dissociation of adsorbed CHCF2 into adsorbed CCF2 and H on Ir(100) / rev-vdW-DF2 (remark: this method missed its lab check; the saddle has no imaginary mode on a rigid slab) / activation barrier from the adsorbed reactant: 0.69 eV